Simulation summary

| Compound | System | Functional | Remark | Result |
|---|---|---|---|---|
| amorphous In-Ga-Zn-O (In:Ga:Zn = 1:4:1) | O atom (bonded to 1 In and 2 Ga; 2.37 Å from the defect) at interstitial H (charge -1; as a hydroxyl; nearest metals Ga at 2.4 Å, Zn at 2.4 Å, Ga at 2.5 Å, Ga at 2.5 Å and In at 2.8 Å) | r2SCAN | not checked against measurements; a learned potential made the glass; metals trap two of the electrons, and in HSE06 such forms are almost never as stable as charge +1; without the cell's charged background, about 0.2 eV higher per unit of positive charge; with the core hole its sign may differ | O 1s binding energy shift in the initial-state approximation, relative to the O mean in the pristine film -0.47 eV; defect-induced initial-state shift in the O 1s binding energy of the same atom -0.12 eV |
| amorphous Ga-Zn-O with Ga:Zn = 1:1 | O atom (bonded to 1 Ga and 2 Zn; 3.03 Å from the defect) at an O vacancy (charge +2; the missing O was bonded to 2 Ga and 1 Zn; nearest metals Ga at 2.0 Å, Ga at 2.1 Å, Zn at 2.5 Å, Ga at 3.3 Å and Ga at 3.4 Å) | r2SCAN | not checked against measurements; a learned potential made the glass; without the cell's charged background, about 0.2 eV higher per unit of positive charge; with the core hole its sign may differ | O 1s binding energy shift in the initial-state approximation, relative to the O mean in the pristine film -0.44 eV; defect-induced initial-state shift in the O 1s binding energy of the same atom 0.12 eV |
| amorphous In-Zn-O with In:Zn = 1:3 | O atom (bonded to 1 In and 3 Zn; 2.88 Å from the defect) at interstitial H (charge -1; as a hydroxyl; nearest metals Zn at 2.4 Å, Zn at 2.7 Å, Zn at 2.7 Å, In at 2.8 Å and In at 2.9 Å) | r2SCAN | not checked against measurements; a learned potential made the glass; it may ionize in a larger cell; metals trap two of the electrons, and in HSE06 such forms are almost never as stable as charge +1; includes a lasting rearrangement of the glass; without the cell's charged background, about 0.2 eV higher per unit of positive charge; with the core hole its sign may differ | O 1s binding energy shift in the initial-state approximation, relative to the O mean in the pristine film 0.20 eV; defect-induced initial-state shift in the O 1s binding energy of the same atom -0.22 eV |
| amorphous In-Ga-Zn-O (In:Ga:Zn = 3:2:1) | O atom (bonded to 1 Ga and 3 Zn; 3.34 Å from the defect) at an O vacancy (charge +2; the missing O was bonded to 1 In and 2 Ga; nearest metals Ga at 1.7 Å, In at 2.3 Å, Ga at 2.9 Å, Ga at 3.0 Å and In at 3.5 Å) | r2SCAN | not checked against measurements; a learned potential made the glass; without the cell's charged background, about 0.2 eV higher per unit of positive charge; with the core hole its sign may differ | O 1s binding energy shift in the initial-state approximation, relative to the O mean in the pristine film 0.19 eV; defect-induced initial-state shift in the O 1s binding energy of the same atom -0.11 eV |
| amorphous In-Ga-Zn-O (In:Ga:Zn = 1:3:6) | O atom (bonded to 1 Ga and 3 Zn; 3.64 Å from the defect) at an O vacancy holding one H (charge +1; as H on metal; the missing O was bonded to 1 Ga and 3 Zn; nearest metals Ga at 1.8 Å, Zn at 2.0 Å, Zn at 2.3 Å, Zn at 2.8 Å and Ga at 3.4 Å) | r2SCAN | not checked against measurements; a learned potential made the glass; without the cell's charged background, about 0.2 eV higher per unit of positive charge; with the core hole its sign may differ | O 1s binding energy shift in the initial-state approximation, relative to the O mean in the pristine film 0.25 eV; defect-induced initial-state shift in the O 1s binding energy of the same atom 0.18 eV |
| amorphous In-Zn oxide (In:Zn = 1:1) | O atom (neighbours Zn at 1.99 Å (which has 4 O), Zn at 2.05 Å (4 O), Zn at 2.06 Å (4 O), In at 2.26 Å (5 O)), defect-free, quenched sample 6 | r2SCAN | not checked against measurements; a learned potential made the glass | O 1s binding energy shift in the initial-state approximation, relative to the O mean in the pristine film 0.08 eV |
| amorphous In-Ga-O with In:Ga = 2:1 | O atom (bonded to 3 In; to 2 In and 1 Ga without the defect; 1.81 Å from the defect) at interstitial H (charge -1; as a hydroxyl; nearest metals In at 2.4 Å, In at 2.5 Å, In at 2.5 Å, In at 2.6 Å and Ga at 3.0 Å) | r2SCAN | not checked against measurements; a learned potential made the glass; metals trap two of the electrons, and in HSE06 such forms are almost never as stable as charge +1; includes a lasting rearrangement of the glass; without the cell's charged background, about 0.2 eV higher per unit of positive charge; with the core hole its sign may differ | O 1s binding energy shift in the initial-state approximation, relative to the O mean in the pristine film -0.42 eV; defect-induced initial-state shift in the O 1s binding energy of the same atom 0.23 eV |
| amorphous In-Ga-Zn-O (In:Ga:Zn = 2:1:2) | O atom (bonded to 2 In and 1 Ga; 2.85 Å from the defect) at interstitial H (charge -1; as a hydroxyl; nearest metals Zn at 2.6 Å, In at 2.6 Å, In at 2.9 Å, In at 2.9 Å and In at 3.0 Å) | r2SCAN | not checked against measurements; a learned potential made the glass; it may ionize in a larger cell; metals trap two of the electrons, and in HSE06 such forms are almost never as stable as charge +1; without the cell's charged background, about 0.2 eV higher per unit of positive charge; with the core hole its sign may differ | O 1s binding energy shift in the initial-state approximation, relative to the O mean in the pristine film -0.71 eV; defect-induced initial-state shift in the O 1s binding energy of the same atom -0.20 eV |
| Ga2O3 (amorphous) | O atom (bonded to 3 Ga; 3.82 Å from the defect) at an O vacancy with one H 2.4 Å away (charge -1; as H on metal; the missing O was bonded to 4 Ga; the metals nearest to the vacant site are Ga at 1.2 Å, Ga at 1.5 Å, Ga at 3.2 Å, Ga at 3.4 Å and Ga at 3.4 Å) | r2SCAN | not checked against measurements; a learned potential made the glass; metals trap two of the electrons; without the cell's charged background, about 0.2 eV higher per unit of positive charge; with the core hole its sign may differ | O 1s binding energy shift in the initial-state approximation, relative to the O mean in the pristine film 0.50 eV; defect-induced initial-state shift in the O 1s binding energy of the same atom -0.02 eV |
| amorphous In-Zn-O with In:Zn = 2:1 | O atom (bonded to 2 In and 2 Zn; 2.91 Å from the defect) at an O vacancy (charge +2; the missing O was bonded to 3 In and 1 Zn; nearest metals In at 2.0 Å, Zn at 2.4 Å, In at 2.5 Å, In at 2.6 Å and Zn at 3.2 Å) | r2SCAN | not checked against measurements; a learned potential made the glass; without the cell's charged background, about 0.2 eV higher per unit of positive charge; with the core hole its sign may differ | O 1s binding energy shift in the initial-state approximation, relative to the O mean in the pristine film 0.19 eV; defect-induced initial-state shift in the O 1s binding energy of the same atom 0.29 eV |
| amorphous Ga-Zn-O with Ga:Zn = 5:1 | O atom (bonded to 3 Ga; 3.82 Å from the defect) at interstitial H (charge -1; as a hydroxyl; nearest metals Ga at 2.4 Å, Zn at 2.5 Å, Zn at 2.5 Å, Ga at 2.6 Å and Ga at 2.7 Å) | r2SCAN | not checked against measurements; a learned potential made the glass; metals trap two of the electrons; includes a lasting rearrangement of the glass; without the cell's charged background, about 0.2 eV higher per unit of positive charge; with the core hole its sign may differ | O 1s binding energy shift in the initial-state approximation, relative to the O mean in the pristine film -0.12 eV; defect-induced initial-state shift in the O 1s binding energy of the same atom 0.28 eV |
| amorphous In-Ga-Zn-O (In:Ga:Zn = 3:1:2) | O atom (bonded to 2 In, 1 Ga and 1 Zn; 3.33 Å from the defect) at interstitial H (charge +1; as a hydroxyl; nearest metals Zn at 2.4 Å, In at 2.5 Å, Zn at 2.7 Å, In at 2.8 Å and Ga at 2.8 Å) | r2SCAN | not checked against measurements; a learned potential made the glass; without the cell's charged background, about 0.2 eV higher per unit of positive charge; with the core hole its sign may differ | O 1s binding energy shift in the initial-state approximation, relative to the O mean in the pristine film -0.20 eV; defect-induced initial-state shift in the O 1s binding energy of the same atom 0.02 eV |
| amorphous In-Ga-Zn-O (In:Ga:Zn = 1:3:2) | O atom (bonded to 1 Ga and 2 Zn; to 1 Ga and 3 Zn without the defect; 3.18 Å from the defect) at interstitial H (charge -1; as a hydroxyl; nearest metals Ga at 2.4 Å, Zn at 2.4 Å, In at 2.7 Å, Ga at 3.0 Å and Ga at 3.0 Å) | r2SCAN | not checked against measurements; a learned potential made the glass; metals trap two of the electrons, and in HSE06 such forms are almost never as stable as charge +1; without the cell's charged background, about 0.2 eV higher per unit of positive charge; with the core hole its sign may differ | O 1s binding energy shift in the initial-state approximation, relative to the O mean in the pristine film -0.68 eV; defect-induced initial-state shift in the O 1s binding energy of the same atom -0.32 eV |
| amorphous In-Zn-O with In:Zn = 1:2 | O atom (bonded to 3 In and 1 Zn; 3.77 Å from the defect) at an O vacancy with two H 4.1 and 4.2 Å away (charge 0; as two H on metals; the missing O was bonded to 4 In; the metals nearest to the vacant site are In at 2.3 Å, In at 2.6 Å, In at 2.6 Å, In at 2.8 Å and Zn at 3.0 Å) | r2SCAN | not checked against measurements; a learned potential made the glass; with the core hole its sign may differ | O 1s binding energy shift in the initial-state approximation, relative to the O mean in the pristine film -0.03 eV; defect-induced initial-state shift in the O 1s binding energy of the same atom -0.05 eV |
| amorphous In-Ga-O with In:Ga = 3:1 | O atom (bonded to 3 In and 1 Ga; 3.84 Å from the defect) at interstitial H (charge -1; as H on metal; nearest metals In at 1.8 Å, Ga at 2.1 Å, In at 2.7 Å, In at 2.9 Å and In at 3.3 Å) | r2SCAN | not checked against measurements; a learned potential made the glass; usually not the lowest form at this charge; without the cell's charged background, about 0.2 eV higher per unit of positive charge; with the core hole its sign may differ | O 1s binding energy shift in the initial-state approximation, relative to the O mean in the pristine film 0.16 eV; defect-induced initial-state shift in the O 1s binding energy of the same atom 0.08 eV |
| amorphous In-Zn-O with In:Zn = 5:1 | O atom (bonded to 3 In and 1 Zn; 3.33 Å from the defect) at an O vacancy (charge +2; the missing O was bonded to 4 In; nearest metals In at 2.0 Å, In at 2.5 Å, In at 2.9 Å, In at 3.0 Å and Zn at 3.2 Å) | r2SCAN | not checked against measurements; a learned potential made the glass; includes a lasting rearrangement of the glass; without the cell's charged background, about 0.2 eV higher per unit of positive charge; with the core hole its sign may differ | O 1s binding energy shift in the initial-state approximation, relative to the O mean in the pristine film 0.12 eV; defect-induced initial-state shift in the O 1s binding energy of the same atom -0.07 eV |